Calculated properties

Task: estimate the ωB97M-V/SMD//B3LYP-D4 result for the aqueous-phase F⁻ attack that cleaves the Si–N bond of the SiN_x model cluster Si(OH)$_3$-NH$_2$ (6 further explicit waters, etchant at 1 mol/L, associative path) (remark: this method missed its lab check).
Answer: Gibbs energy change ΔG for forming the prereaction complex from the separated reactants at 25 °C 13.8 kJ mol⁻¹, relative Gibbs energy of TS1 (Si-F formation, 25 °C, separated reactants taken as zero) 37.0 kJ mol⁻¹, ΔG(INT) vs. separated reactants (adduct, 25 °C) 2.8 kJ mol⁻¹, relative free energy of TS2 at 25 °C (Si-N cleavage, separated reactants taken as zero) 5.8 kJ mol⁻¹ and Gibbs free energy of the product complex relative to the separated reactants at 25 °C -30.2 kJ mol⁻¹